- ScInN₂ (space group Pmc2₁): DFT-r2SCAN conduction-band effective mass 0.35 mₑ